Computed values

Si(100)-(2×1):H with one H per dimer atom, etch step (*Si)2(*SiH)Si(NH2) + HCl(g) → (*Si)2SiCl(NH2) + *SiH2 (HCl breaking the Si-Si dimer bond), 1.18 nm² cell / r2SCAN+rVV10 / Si-Cl distance at the transition state (a bond that the reaction forms) 3.18 Å / Si-H distance at the transition state (a bond that the reaction forms) 1.71 Å / scissile Cl–H bond length in the transition structure 1.82 Å / scissile Si–Si bond length in the transition-state geometry 2.91 Å / TS imaginary frequency (lower bound) 681 1/cm